{"compound": "Cd2SbAs2Cl", "space_group": "C2/c", "method": "DFT-HSE06", "calculated band gap [eV]": 1.73}
{"compound": "Ir2SrO6", "space_group": "P-31m", "method": "DFT-HSE06", "calculated band gap [eV]": 1.35}
{"compound": "rhombohedral trinickel carbide", "method": "DFT-r2SCAN", "calculated band gap [eV]": 0.00}
{"compound": "cubic antimony sesquioxide", "method": "DFT-r2SCAN", "calculated band gap [eV]": 3.67, "measured": "band gap 4.2 eV (senarmontite)"}